formula, space group, method, result
boron oxide, "R3, rhombohedral", r2SCAN, "electronic permittivity 2.17; lowest optical vibration at Γ 114 cm⁻¹; highest vibration at Γ, with the longitudinal shift 1561 cm⁻¹; mean frequency of the polar vibrations 535 cm⁻¹"
Sr4BN3F2, R-3m, r2SCAN, electronic permittivity 3.63